When Cs₂MgC₂O₆ (R-3m) is calculated with r²SCAN+rVV10, the formation energy per atom is -2.04 eV/atom.